monoclinic aluminum niobate by DFT-HSE06 → computed Eg (direct) 5.47 eV, crystallographic density Dx 4.36 g/cm^3, energy relative to the most stable decomposition products -32 meV/atom